Simulation summary

| crystal | space group | case | measured | method | remark | mean electron effective mass [electron masses] |
|---|---|---|---|---|---|---|
| 4H-SiC | P63mc | +1% biaxial strain in the (11-20) plane | unstrained SiC (4H, P63mc): electron mass = 0.36 m_e (conductivity) | GGA-PBEsol | - | 0.35 |
| H4NF | P63mc | - | - | PBE+D3 | - | 1.55 |
| GaAlB2N4 | P3m1 | - | - | GGA-PBEsol | - | 0.71 |
| Pb4SSe3 | Pmm2 | - | - | DFT-LDA | doubtful: the gap is so narrow that the bands may be inverted | 0.12 |
| Pb3TeO6 | Cmcm | - | - | rVV10 | - | 0.66 |
| ordered InSe0.5S0.5 | P-6m2 | - | - | PBE+D3(BJ) | - | 0.10 |
| Ba3AsPO8 | R3m | uniaxial [0001] strain of +1.5% | - | r²SCAN | - | 0.53 |
| w-BN | P63mc | - | - | GGA-PBEsol | - | 0.41 |